Computed values

crystal, case, theory, remark, initial-state Zn 1s core-level binding energy shift relative to the Zn average in the defect-free film [eV], "ΔE_B(Zn 1s, initial state) with respect to the same site in the defect-free cell [eV]"
InGaZnO₄ (amorphous), "Zn atom (bonded to 3 O and 1 H; to 4 O without the defect; 1.75 Å from the defect) at an O vacancy holding one H (charge +1; as H on metal; the missing O was bonded to 2 Ga and 1 Zn; nearest metals Ga at 1.8 Å, Zn at 1.8 Å, Ga at 2.9 Å, Zn at 3.8 Å and Ga at 3.9 Å)", r2SCAN, "not checked against measurements; a learned potential made the glass; without the cell's charged background, about 0.2 eV higher per unit of positive charge; with the core hole its sign may differ", 0.93, 0.58